{"formula": "Co3Pd", "sg": "P63/mmc", "xc": "r²SCAN", "net moment [μB per atom]": 1.5}
{"formula": "KBaNbS4", "sg": "Pnma", "xc": "r2SCAN+rVV10", "net moment [μB per atom]": 0.0}
{"formula": "Mg4GeN4", "sg": "P-1", "xc": "HSE06", "net moment [μB per atom]": 0.0}
{"formula": "InGeS3", "sg": "P-31m", "xc": "r2SCAN+rVV10", "net moment [μB per atom]": 0.0}
{"formula": "NbSe4", "sg": "P4/mcc", "xc": "r2SCAN+rVV10", "net moment [μB per atom]": 0.0}
{"formula": "La4CoO8", "sg": "Cmmm", "xc": "HSE06", "remark": "the magnetic order is undecided", "net moment [μB per atom]": 0.0}
{"formula": "TcCo2Ga4", "sg": "R-3m", "xc": "r²SCAN", "remark": "the magnetic order is undecided", "net moment [μB per atom]": 0.0}
{"formula": "Be8Si7CAs4P12", "sg": "P1", "xc": "HSE06", "net moment [μB per atom]": 0.0}
{"formula": "PdCu2", "sg": "I4/mmm", "xc": "r²SCAN", "net moment [μB per atom]": 0.0}
{"formula": "Y16BiHf15O56", "sg": "R-3m", "xc": "r²SCAN", "remark": "the magnetic order is undecided", "net moment [μB per atom]": 0.0}
{"formula": "HfTiO4 (hafnium titanate)", "sg": "Cmmm", "xc": "r²SCAN", "net moment [μB per atom]": 0.0}
{"formula": "K3Ho(PO4)2", "sg": "P21/m", "xc": "r²SCAN", "remark": "4f moments left out", "net moment [μB per atom]": 0.0}
{"formula": "In24Al7SbP32", "sg": "P-43m", "xc": "HSEsol", "net moment [μB per atom]": 0.0}
{"formula": "Sr18Co12O35", "sg": "P1", "xc": "r²SCAN", "remark": "the magnetic order is undecided", "net moment [μB per atom]": 0.0}
{"formula": "CeB4", "sg": "P4/mbm", "xc": "r2SCAN+rVV10", "net moment [μB per atom]": 0.0}
{"formula": "Ag4Ga3Al(SO4)8", "sg": "C2/m", "xc": "r2SCANh", "net moment [μB per atom]": 0.0}
{"formula": "Zr3Cu4Ge6", "sg": "I4/mmm", "xc": "r2SCAN+rVV10", "net moment [μB per atom]": 0.0}
{"formula": "Ca3Ga4", "sg": "Immm", "xc": "r²SCAN", "net moment [μB per atom]": 0.0}
{"formula": "HgGa2O4", "sg": "Fd-3m", "xc": "r2SCAN+rVV10", "net moment [μB per atom]": 0.0}
{"formula": "Ba2SrUO6", "sg": "P21/c", "xc": "r2SCAN+rVV10", "net moment [μB per atom]": 0.0}
{"formula": "Hf2ZrIrN", "sg": "Cmcm", "xc": "r2SCAN+rVV10", "net moment [μB per atom]": 0.0}
{"formula": "SnS", "sg": "Pnma", "xc": "HSE06+D3", "net moment [μB per atom]": 0.0}
{"formula": "SrMn2F6", "sg": "Pnma", "xc": "r2SCAN+U+rVV10", "net moment [μB per atom]": 0.0}
{"formula": "Gd2Al3", "sg": "Fdd2", "xc": "r²SCAN", "net moment [μB per atom]": 3.1}